{"compound": "VMnAl₂", "space_group": "F-43m", "method": "optB86b-vdW", "Poisson's ratio (Hill average)": 0.349, "longitudinal speed of sound in a polycrystal [km/s]": 6.920, "transverse speed of sound in a polycrystal [km/s]": 3.336, "elastic Debye temperature [K]": 477.5}
{"compound": "Ti₃Mo", "space_group": "Amm2", "method": "DFT-PBEsol", "Poisson's ratio (Hill average)": 0.368, "longitudinal speed of sound in a polycrystal [km/s]": 5.601, "transverse speed of sound in a polycrystal [km/s]": 2.560, "elastic Debye temperature [K]": 340.0, "expt.": "Ti0.75Mo0.25 (alloy, bcc (β), Im-3m): Debye temperature 320 K (calorimetric, low-temperature specific heat)"}
{"compound": "Cs₂CdZnF₆", "space_group": "Fm-3m", "method": "CAM-B3LYP", "Poisson's ratio (Hill average)": 0.301, "longitudinal speed of sound in a polycrystal [km/s]": 4.482, "transverse speed of sound in a polycrystal [km/s]": 2.390, "elastic Debye temperature [K]": 312.0}
{"compound": "half-Heusler TiFeTe", "method": "DFT-PBEsol", "Poisson's ratio (Hill average)": 0.288, "longitudinal speed of sound in a polycrystal [km/s]": 5.899, "transverse speed of sound in a polycrystal [km/s]": 3.218, "elastic Debye temperature [K]": 420.0}
{"compound": "YAlF₆", "space_group": "Fm-3m", "method": "DFT-PBEsol", "Poisson's ratio (Hill average)": 0.308, "longitudinal speed of sound in a polycrystal [km/s]": 7.146, "transverse speed of sound in a polycrystal [km/s]": 3.761, "elastic Debye temperature [K]": 500.3}
{"compound": "potassium hexafluoroplatinate(IV) (K₂PtF₆)", "space_group": "Fm-3m", "method": "DFT-PBEsol", "Poisson's ratio (Hill average)": 0.295, "longitudinal speed of sound in a polycrystal [km/s]": 2.697, "transverse speed of sound in a polycrystal [km/s]": 1.453, "elastic Debye temperature [K]": 192.7}
{"compound": "MnFe₃", "space_group": "Pm-3n", "method": "MEAM (force field)", "Poisson's ratio (Hill average)": 0.275, "longitudinal speed of sound in a polycrystal [km/s]": 5.762, "transverse speed of sound in a polycrystal [km/s]": 3.208, "elastic Debye temperature [K]": 462.6}
{"compound": "BaSrGe", "space_group": "F-43m", "method": "DFT-r2SCAN", "Poisson's ratio (Hill average)": 0.275, "longitudinal speed of sound in a polycrystal [km/s]": 3.301, "transverse speed of sound in a polycrystal [km/s]": 1.840, "elastic Debye temperature [K]": 177.6}